Computed values

Calculations on a suspended (111)-oriented film, 1.24 nm in thickness, of copper (Cu) [No. 225] (6-atomic-layer slab, ordered Cl adsorption on the top side at a coverage of 9 × 10¹⁴ atoms/cm²) with r2SCAN yield a largest atomic magnetic moment of 0.00 μB.

With r2SCAN ΔSCF, we obtain for a Li–Sr defect pair (Li_i–Sr_Hf) in monoclinic hafnium oxide [No. 14] (charge -1, atom: Li with 5 O at 1.84 to 2.12 Å and 2 Hf at 2.43 to 2.56 Å, part of the defect) (remark: such values missed their lab check, which had only other elements) a core-level Li 1s binding-energy shift (relative to Li on Hf's site at charge -3) of 0.52 eV, an initial-state part of the Li 1s shift (relative to Li on Hf's site at charge -3) of 1.29 eV and a final-state (screening) part of the Li 1s shift (relative to Li on Hf's site at charge -3) of -0.77 eV.

With rev-vdW-DF2//r2SCAN+rVV10, we obtain for NH2/NH-terminated a-Si3N4 with 1.7 HF/nm² adsorbed (rearranged structure) (surface unit cell of 1.16 nm²) (remark: a rebuilt layer, which a real surface needn't reach; one patch of a glass that a learned potential made; the starting surface has a lower form) a shift of the vacuum level from the unmodified surface (against the potential deep in the slab) of -0.38 eV.

With r2SCAN+rVV10, we obtain for a shorted capacitor of polar (Pca21) ZrO2 (001) between Mo(110) electrodes (8 cation planes thick, bcc Mo strained to fit the film, abrupt single-domain model, polarization counted from cubic fluorite, with 1/2 H added for each outermost cation at its top interface, polarized toward the top interface, at the interface that the polarization points away from) (remark: not checked against measurements) an areal density of contacts from the film's O to the electrode's Mo of 18.8 per nm², a shortest length of contacts from the film's O to the electrode's Mo of 2.06 Å, a mean length of contacts from the film's O to the electrode's Mo of 2.18 Å, an areal density of contacts from the film's Zr to the electrode's Mo of 26.3 per nm², a shortest length of contacts from the film's Zr to the electrode's Mo of 2.94 Å and a mean length of contacts from the film's Zr to the electrode's Mo of 3.41 Å.

With optB88-vdW//rev-vdW-DF2, we obtain for NH3* → NH2* + H* on Mo(110) already carrying 6.2 × 10¹⁴ I adatoms/cm² (1.12 nm² surface supercell) (remark: the same calculation in rev-vdW-DF2 missed its lab check on clean surfaces' barriers; any barrier to entering the layer is left out) an energy of the transition state relative to the gas-phase reactant of 0.16 eV.

Calculations on a N interstitial (N_i) in hexagonal lanthanum oxide [No. 164] with HSE06 (remark: a lower state may be missing; r2SCAN misplaces the host's 4f levels; a charge may not be stable; the host's gap may be too narrow; this method missed its lab check) yield a transition level above valence band (+1/0) of 2.27 eV and a transition level below conduction band (+1/0) of 2.97 eV.

With HSE06, we obtain for an arsenic dangling bond backed by two Ga atoms and one As atom, near an Al2O3/GaAs(001) (As-terminated) interface (1.6 Å into the GaAs from interface 2, the lower As-terminated (001) face of GaAs against Al2O3, total charge 0, reaction: As• + NH3 → As-NH2 + H) (remark: one path at one site in one model; the released atom ends up bonded, not free; an end point may not be fully relaxed; the path dips below its start; the reactants have a lower arrangement; not checked against measurements) a reaction energy (final less initial state) of -0.58 eV.

With LDA on r2SCAN+rVV10 geometries, we obtain for the Pt(111)/w-AlN(0001)/Pt(111) capacitor in short circuit (8 cation planes thick, fcc Pt strained to fit the film, abrupt single-domain model, with 1/3 N added for each outermost cation at its top interface, polarized toward the top interface) (remark: not checked against measurements; an electrode reconstructed; an electrode reconstructed in the reference capacitor) a shift of the top interface's electron barrier from the stoichiometric interface's of -0.39 eV.

Calculations on Cl + Pt(CH3)2(CO)2 → HCl + Pt(CH2)(CH3)(CO)2 (abstraction, gas phase) with r2SCAN-D4//ωB97X-D3(BJ) (remark: the same calculation in ωB97M-V missed its lab check on activation energies; the saddle lies below the separated products) yield an activation enthalpy at 298 K (from separated reactants, doublet path) of -59.1 kJ/mol.

With rev-vdW-DF2, we obtain for a supported Ru_5 cluster on a single layer of MoTe2 (putative global minimum, unreacted with the surface) (remark: the same calculation in r2SCAN+rVV10 missed its lab check; rests on an intact structure that is metastable against reacting with the surface) an energy per atom relative to the bulk metal of 2.76 eV, a binding energy per atom against free atoms (positive if bound) of 4.40 eV and an energy to split into adsorbed clusters of 3 and 2 atoms of 3.87 eV.

Calculations on B incorporated on the Be sublattice (BBe) in wurtzite beryllium oxide [No. 186] (total magnetic moment 0 μB for q = -3 and 1 μB for q = -4, metastable configuration at q = -4) with HISS (remark: the same atoms are lower as another defect; an unsure charge correction; such values missed their lab check) yield a relaxation energy (charge -3, from the geometry of charge -4) of 2.35 eV and a relaxation energy (charge -4, from the geometry of charge -3) of 1.86 eV.

With r2SCAN, we obtain for Pt incorporated on the In sublattice (PtIn) in InAl3As4 [No. 215] (chemically ordered alloy) a distance from the Pt atom to its nearest neighbour, As (charge +2) of 2.45 Å, a displacement of the Pt atom from the lattice site (charge +2) of 0.04 Å, a distance from the Pt atom to its nearest neighbour, As (charge -2) of 2.46 Å, a displacement of the Pt atom from the lattice site (charge -2) of 0.01 Å, a distance from the Pt atom to its nearest neighbour, As (charge -3) of 2.47 Å and a displacement of the Pt atom from the lattice site (charge -3) of 0.55 Å.

Calculations on a surface Ga atom (bonded to 3 N, and to O of the adsorbate; 0.1 Å below the adsorbate-free surface's top heavy atom; one of 2 alike) beside reacted H2O2 (split into HO2 (on Ga) and H (on N)) on bare GaN(10-10) (coverage 1.01 per nm²) with r2SCAN+rVV10 (remark: other products may be lower) yield a shortest bond length Ga-N of 1.84 Å, a longest bond length Ga-N of 1.94 Å and a bond length Ga-O (to the adsorbate) of 2.10 Å.

With ωB97M-V/SMD//B3LYP-D4 with 12 explicit outer waters plus a DLPNO-CCSD(T) correction found without them, we obtain for the redox couple [PtCl(OH)3(H2O)2] + 2 e⁻ ⇌ [PtCl(OH)3]²⁻ + 2 H2O (aq) (remark: the method's mean absolute error on like measurements is 0.08 V) a standard reduction potential vs SHE of 0.48 V.

With optB86b-vdW, we obtain for a SnSSe (S-Sn-Se from the bottom) on HfSe2 bilayer in AbC CbA stacking (stacking written from the bottom layer up, anion sites capitalized, lattice mismatch fully accommodated by strain) (remark: not checked against measurements; rough, as the gap is nearly or fully closed; sensitive to the choice of valence shells) an energy relative to AbC AcB stacking of 81.23 meV per unit cell and an interlayer spacing between the facing atomic planes of 3.630 Å.

With HSE06, we obtain for an O vacancy near the interface of SiO2 on the polar faces of 4H-SiC (3.1 Å into the amorphous SiO2 from interface 1, the Si face, (0001), of 4H-SiC against SiO2, total charge 0, reaction: Si-Si + HF → Si-F + H-Si) (remark: one path at one site in one model; not checked against measurements) a forward barrier of 0.65 eV, a reverse barrier of 2.42 eV and a reaction energy (final less initial state) of -1.77 eV.

Calculations on the reaction Zr* + pyridine(g) → Zr(py)* (py = pyridine) at a top Zr atom (originally bonded to 6 F; already out on the surface, 6.4 Å from its lattice site) on F-covered monoclinic ZrO2(-111), 18.0 F atoms/nm² (reconstructed surface, 1.33 nm² cell) with r2SCAN+rVV10 (remark: not checked against measurements; includes a rearrangement of the surface; the surface has many rebuilt forms, and lower ones may exist; the surface is metastable, as it has a lower form) yield a reaction energy of the ligand's uptake of -1.74 eV.

Calculations on a zero-bias junction of w-Al0.67Sc0.33N(0001) with Ti-terminated TiN(111) on both sides (8 cation planes thick, ordered alloy with zigzag chains of the rarer cation, rock-salt TiN strained to fit the film, abrupt single-domain model, with Al in place of all the outermost cations at its top interface, polarized away from the top interface) with r2SCAN+rVV10 (remark: not checked against measurements) yield a mean out-of-plane polar cation-anion offset in the bulk of 0.50 Å.

Calculations on a Hf–Ca defect pair (HfGa–CaGa) in beta-gallium oxide [No. 12] (charge +1, spin 1/2, on the Ga site with 6 O at a mean 2.00 Å and the Ga site with 6 O at a mean 2.00 Å, about C1 symmetry, nucleus: O with 2 Ga at 1.91 to 2.07 Å and 1 Ca at 2.29 Å, with the most spin) with HSE06 yield a net p spin on the atom (in its PAW sphere) of 0.673 electrons.

With RPBE//rev-vdW-DF2, we obtain for MoO2Cl2(ads) → MoOCl2(ads) + O(ads) on MoSi2(112) (tetragonal, Si termination, Cl precoverage 8.1 nm⁻²) (1.24 nm² surface supercell) (remark: the layer has a lower arrangement that the search missed; the surface itself rearranges; the layer rearranges into a higher form than its reference, and a lower one may exist; may include a further rebuilding of the surface; any barrier to entering the layer is left out) an energy of the transition state relative to the gas-phase reactant of 2.08 eV.

Calculations on argon trapped by the aluminum vacancy in OsAl [No. 221] with r2SCAN (remark: not checked against measurements; the small cell strains the interstitial, raising its energy; the lone vacancy reconstructs, with one Os atom moved from its own site to a site of Al) yield a log10 of the vacancies per host atom needed to trap half of the Ar (100 °C) of -84.7, a log10 of the vacancies per host atom needed to trap half of the Ar (400 °C) of -46.8 and a log10 of the vacancies per host atom needed to trap half of the Ar (800 °C) of -29.2.

Calculations on gadolinium-doped HfO2 in the polar Pca2_1 phase, Gd on 12.5% of cation sites with compensating V_O on 3.12% of O sites (uniform switching with polar-spacer interchange, (001) film, ε_biax = +2%, one quasirandom Hf28Gd4O62 cell) with r2SCAN+rVV10 (remark: 4f levels left out) yield a volume per cation site (at the transition state) of 35.02 Å³ and a computed band gap (at the transition state) of 4.40 eV.

Calculations on the aqueous conversion of [Ca(C5H7O2)(OH)(H2O)3] (distorted octahedral, singlet, ligand bound by 2 carbonyl O) to [Ca(C5H7O2)(OH)(H2O)4] (capped trigonal prismatic, singlet, ligand bound by 2 carbonyl O) (balanced by liquid water; ligand, in any protonation state: acetylacetonate) with PBE0-D3(BJ)/SMD//B3LYP-D4 with no outer waters (remark: not checked against measurements) yield a standard Gibbs energy change at 25 °C of 3.5 kJ/mol.

Calculations on an ordered monolayer of the amine C4H11N (R-NH2 → RNH2*, R = butyl) on bare (0001) surface of θ-TaN ending in an Ta layer (2-molecule cell, 3.84 molecules/nm²) with rev-vdW-DF2 yield a number of gauche bonds in the tails of 0 per cell, a mean number of bonds to the surface of 1 per molecule and a mean bond length from the molecule's N to the surface's Ta of 2.34 Å.